Calculated properties

Cd₃Zn₂Te₃Se₂ [Cm] / HSE / average bond length from Se to its 4 closest atoms 2.584 Å / average bond length from Te to its 4 closest atoms 2.775 Å